[HSE06] monoclinic In₂Ga₂PAs₃ (Pm, monoclinic), neutral As_In defect (site 2 of 4), 32-atom cell: calculated energy separation between the highest filled and lowest empty states = 0.000 eV